crystal  space group  case  method  remark  calculated bandgap energy [eV]  observed
TiWS2Te2  P-6m2  uniaxial [11-20] strain of -2%  PBEsol+DMFT  -  0.00  -
CoNi3Si8  Pm-3m  uniaxial [110] strain of -0.75%  HSE06  -  0.00  -
YCo2Ge2  I4/mmm  -1.5% biaxial strain in the (001) plane  WC  -  0.00  -
Au  Fm-3m  -1.5% uniaxial strain along [001]  WC  -  0.00  unstrained Au (Fm-3m): band gap = 0 eV (a metal, no gap)
BaCdOPo  P63mc  biaxially strained by +0.75% in the (10-10) plane  vdW-DF2  -  0.42  -
Ta2WPtSe8  P3m1  -  LDA  -  0.00  -
Ba2LaRuO6  R-3  biaxially strained by +0.75% in the (0001) plane  HISS  not the ground state  3.22  -
TaW2S2Se4  P3m1  -  rVV10  -  0.00  -
W3MoC4  P-6m2  -  PBEsol  -  0.00  -
2H-YCuO2  P63/mmc  biaxially strained by -0.5% in the (0001) plane  TM  -  2.64  unstrained YCuO2 (phase not stated): optical gap = 3.5 eV
Al7As2Sb5  R3m  uniaxial [11-20] strain of +1%  HSE06  -  1.05  -
vacancy-ordered double perovskite rubidium hafnium chloride  Fm-3m  -  DD-r²SCANH  -  7.43  -
BaBi2O6  P-31m  -  HSE06  -  2.96  optical gap = 2.6 eV (diffuse reflectance)
MgZr3N  Pm-3m  with the lattice vectors of MgTi3N  HISS+SOC  -  0.00  -
Sc2InAl3Sb6  Pm  -  mTASK  -  0.00  -
Sr2TeI2  P-3m1  -  DD-PBE0  -  4.29  -